DFT results

Calculations on a tin-on-tellurium substitution in Ga2Se2Te [I4_1md] (1 in 8) with hybrid DFT (HSE06) yield a theoretical largest eigenvalue gap in the neighborhood of the Fermi level of 1.414 eV and a theoretical occupied-unoccupied gap of 1.414 eV.
Calculations on a neutral calcium vacancy (next to 2 Se and 4 Te) in Ca2SeTe [P4/mmm] (32-atom cell) with DD-RSH-CAM (remark: doubtful) yield a cell spin magnetic moment of 2 μ_B.
With DFT (LDA), we obtain for LaNiSb [P6_3/mmc] a DOS within ~0.4 eV of E_F of 0.617 states/eV per atom.
With DFT (r2SCAN), we obtain for a nitrogen-on-oxygen substitution (next to 1 Zn) in Sr2ZnO3 [Immm] (1 in 15) a cell spin magnetic moment of 1 μ_B and a largest atomic spin magnetic moment of 0.680 μ_B.
With DFT (r2SCAN), we obtain for Co3Ni3Cu10 [Cmmm] a V/N of 11.3 Å³/atom.
Calculations on a neutral barium vacancy (next to 6 Ag and 1 Ga) in Ba4Ag3Ga [Pmm2] (32-atom cell) with DFT (r2SCAN) yield an average outward relaxation of the first-neighbor shell around the defect of 0.091 angstrom and a maximum displacement of a host atom from its unrelaxed position of 0.303 angstrom.
Calculations on Zr4AlAs [P4/mcc] with DFT (PBEsol) yield a DOS within ~0.4 eV of E_F of 0.655 states/eV per atom, a G_Hill of 72.32 GPa, a VRH Young's modulus of 180.7 GPa, a C11 of 186.3 GPa, a C12 of 73.89 GPa and a C13 of 91.51 GPa.
Calculations on Cd4Hg2SeSTe4 [C222] with SG4 yield a G_Hill of 13.56 GPa, a VRH Young's modulus of 36.99 GPa, a frequency of the highest optical mode at Γ in the computed cell of 243.2 1/cm, a ν (Hill average) of 0.364, an isotropic aggregate V_P of 3.133 km/s and a S-wave velocity of the polycrystalline material of 1.450 km/s.
Calculations on Ag2SnSTe2 [Cmc2_1] with PET-OMAD-S (machine-learned potential) yield a bulk modulus B_0 of 45 GPa.
With DFT (LDA), we obtain for a (11-20)-oriented LaScP2 surface [R-3m] (11.9 Å film) a WF of 3.83 eV.
Calculations on a (110)-oriented AgAlO2 surface [I-42d] (8.7 Å film) with r²SCAN+D3(BJ) yield an electron affinity of 4.53 eV.
Calculations on TmPtP [P-6m2] with DFT (PBEsol) yield a theoretical band gap of 0.00 eV.
With DFT (PBEsol), we obtain for Cs2GeF2Cl4 [I4/mmm] (remark: without LO-TO splitting) a highest phonon wavenumber at q = 0 (without LO–TO splitting) of 572 1/cm.
With DFT (r2SCAN), we obtain for a thin (100)-oriented layer of LaZn2GaAl (about 10 Å thick ({100} on the underlying tetragonal axes), with Sn for the outermost Al) a DOS within ~0.2 eV of E_F of 0.443 states/eV per atom.
Calculations on a neutral P-on-Nb antisite (site 3 of 3) in Ta2Nb4As3P3 [C2] (36-atom cell, from the pure elements) with DFT (PBEsol) yield a formation energy E_f of 3.77 eV.
Calculations on ZrNbCN [P3m1] with hybrid DFT (HSE06) yield a ΔE_f of -1.01 eV/atom.
Calculations on neutral calcium on the gallium site (4-fold site) in CaAuZnGa2 [Imm2] (25-atom cell, from the pure elements) with DFT (r2SCAN) yield a formation energy E_f of 0.77 eV.
Calculations on a (0001)-oriented Mn2Ga2Sn surface [P-3m1] (14.9 Å film) with optPBE-vdW yield a magnetization M of 1.16 μB per atom.
With DFT (LDA), we obtain for the (001) surface of Fe8Sn [I4/mmm] (5.3 Å film) a DOS within ~0.2 eV of E_F of 1.195 states/eV per atom, a spin polarization around the Fermi energy of -33.65 % and a largest atomic spin magnetic moment of 2.561 μ_B.
With hybrid DFT (HSE06), we obtain for a germanium-on-carbon substitution (site 2 of 2) in CsCaCO3F [P-62m] (1 in 6) (remark: doubtful: it includes the strain energy of another functional's geometry) a ΔE_sub of 1.99 eV.
With DFT (r2SCAN), we obtain for a tin-on-aluminum substitution in CoGa4Al [I4/mcm] (1 in 4) a DOS within ~0.4 eV of E_F of 0.330 states/eV per atom.
Calculations on In7Te [Fm-3m] with r²SCAN+SOC yield a DOS within ~0.4 eV of E_F of 0.424 states/eV per atom.
Calculations on TiMnIrZn [F-43m] with mBEEF yield a magnetization M of 0.95 μB per atom.
With MACE-MPA-0 (machine-learned potential), we obtain for an iodine-on-sulfur substitution (next to 4 Cd) in CdHgS2 [P3m1] (1 in 16) a ΔE_sub of 0.47 eV.